When a (110)-oriented MgCu2SiS2Se2 surface (Fmm2) (d_slab = 8.3 Å) is calculated with BEEF-vdW (remark: doubtful: it includes the strain energy of another functional's geometry), the specific surface energy is 0.70 J/m2. When CrTaC2 (P4/mmm) is calculated with v2-sregTM, the calculated band gap Eg is 0.00 eV. When a (100)-oriented Zr2MoN3 surface (C2/m) (d_slab = 5.7 Å) is calculated with GGA-PBEsol, the work function Φ is 3.37 eV. We ran GGA-PBEsol on FeGeO3 clinopyroxene (C2/c) and found that its calculated band gap Eg is 0.00 eV.